Ge2WN4 (P6_3/mmc, #194)
functional: r2SCAN
D_calc: 7.97 g cm⁻³
cohesive energy per atom: 5.34 eV/atom